Si(100)-(2×1), with one H on each dimer atom, band of the bend of CH bonded to two C and Hf (the 5th highest in wavenumber of 6 such; 2 modes per cell) at the reacting site after the step Si-H* + HfCp(NMe2)3 → Si-Hf(C5H5)(NMe2)2* + HNMe2, 1.2 nm² cell
functional: PBEsol
remark: not checked against measurements; the product may have lower forms; rough, from few k-points
IR intensity per cell summed over both in-plane directions: 7.1 km/mol

the gas-phase dissociation BiOF⁻ → BiF + O⁻
functional: ωB97M-V//ωB97X-D3(BJ)
remark: not checked against measurements
dissociation energy (T = 0 K): 3.84 eV

gaseous Rh(O)H2⁻, anion of: dihydridooxorhodium
functional: ωB97M-V//ωB97X-D3(BJ)
ground-state spin multiplicity (2S + 1): 1

1,4-di-tert-butyl-1,4-diazabutadiene adsorbed on bare Cu(111), undissociated, 0.67 molecules/nm²
functional: r²SCAN+rVV10
surface preparation energy (distortion to the adsorption geometry): 0.39 eV
molecular deformation energy on adsorption: 3.59 eV
interaction energy (E_int) of the distorted fragments, adsorbate and surface: -5.67 eV
nonlocal dispersion contribution to the adsorption energy: -1.07 eV

tBuOH adsorbed on Ir(111), with a quarter layer of O in fcc hollows (2×2), undissociated, 0.98 molecules/nm²
functional: rev-vdW-DF2
d_min(O_ads-Ir_surf): 2.25 angstrom

the gas-phase dissociative ionization e⁻ + SiFBrI → SiFI⁺ + Br + 2 e⁻
functional: ωB97M-V//ωB97X-D3(BJ)
remark: not checked against measurements
0 K thermochemical threshold energy: 11.43 eV

C11b MoSi2(110) / one sheet of h-BN / C11b MoSi2(110) junction, listed from the bottom up, matched at 1:3:1 surface cells, strained by up to 2.2%, close-packed rows parallel, taking the sheet's zigzag rows
functional: LAK + Landauer transport
remark: the same calculation in r2SCAN missed its lab check on sharp joins of pure metals; an idealized interface; sensitive to the cell, as the crystal has few channels
specific resistance: 41.4 fΩ m²
electron reflection coefficient R (mean): 81.4 %
Landauer conductance per unit area: 0.01964 ×10¹⁵ S/m²

As + Nb system (two neutral atoms in free space), different orbitals for different spins, lowest state found
functional: scalar-relativistic r²SCAN
twice the total spin projection (2S_z) at 1.3 Å: 4
twice the total spin projection (2S_z) at 1.4 Å: 4
twice the total spin projection (2S_z) at 1.5 Å: 4
twice the total spin projection (2S_z) at 1.6 Å: 2
twice the total spin projection (2S_z) at 1.8 Å: 2
twice the total spin projection (2S_z) at 2 Å: 2

Sc + Kr system (two neutral atoms in free space), lowest state found, E(AB) − E(A) − E(B)
functional: scalar-relativistic ωB97M-V
remark: not checked against measurements
pair interaction energy at an interatomic distance of 0.6 Å: 765.5 eV
pair interaction energy at an interatomic distance of 0.7 Å: 478.5 eV
pair interaction energy at an interatomic distance of 0.8 Å: 311.5 eV
pair interaction energy at an interatomic distance of 0.9 Å: 204.8 eV
pair interaction energy at an interatomic distance of 1 Å: 135.7 eV
pair interaction energy at an interatomic distance of 1.1 Å: 92.72 eV

the gas-phase reaction InMe3(OMe2) → InMe3 + Me2O
functional: a collision-limit estimate on PBE0-D3(BJ)
remark: not checked against measurements; at the collision or kT/h limit
upper bound on log10(k∞/s⁻¹) at 300 °C: 13.1

the gas-phase reaction AsBr2 → AsBr + Br
functional: PBE0-D3(BJ)
bond dissociation enthalpy (BDE) at 298 K: 258.4 kJ mol⁻¹
ΔS(298 K, 1 bar) for the reaction: 112 J/(mol K)

ZnGaInO₄ (No. 10), fluorine–fluorine defect pair (Fᵢ–Fᵢ), row-ordered Ga/Zn, charge state 0, at the O site coordinated by 2 Ga (1.89–1.90 Å) and 2 Zn (1.99–2.34 Å)
functional: r2SCAN
Bader charge on a single O atom at 3.5 Å from the defect centre: -1.29 e
Bader charge on a single O atom at 3.9 Å from the defect centre: -1.30 e
Bader charge on a single O atom at 5.2 Å from the defect centre: -1.31 e

W on Zr's site in amorphous Ru50Zr50, mean over sites
functional: RPBE on r²SCAN geometries
remark: not checked against measurements; a learned potential made the glass; only 1 site gave a value; sites were chosen for an easy hop of the host's atom
Eb(solute–V_Zr), neighbouring pair, positive for attraction: -0.12 eV
vacancy-mediated migration barrier into an adjacent Zr vacancy: 0.69 eV

Ne + Cr system (two neutral atoms in free space), lowest-lying state found, central collision (b = 0), energy in the centre-of-mass frame
functional: scalar-relativistic CCSD(T)
remark: not checked against measurements
minimum approach distance at an energy of 1000 eV: 0.402 angstrom
minimum approach distance at an energy of 3000 eV: 0.2507 angstrom

gaseous WSCl2⁺, doublet, cation of: dichlorosulfidotungsten
functional: ωB97X-D3(BJ)
W Hirshfeld charge: 0.71 e
S Hirshfeld charge: 0.12 e
q_Hirshfeld per Cl atom: 0.08 e
Hirshfeld Nα − Nβ for the W atom: 1.04
Hirshfeld Nα − Nβ for the S atom: -0.07
unpaired spin population on each chlorine from Hirshfeld analysis: 0.01

gas-phase reaction AlMe2(iBu) → AlHMe2 + Me2C=CH2
functional: transition-state theory on r²SCAN-D4//PBE0-D3(BJ)
remark: not checked against measurements; the saddle lies below the separated products
log10[k∞(200 °C)/s⁻¹]: 2.3
log10[k∞(300 °C)/s⁻¹]: 4.1
log10[k∞(400 °C)/s⁻¹]: 5.4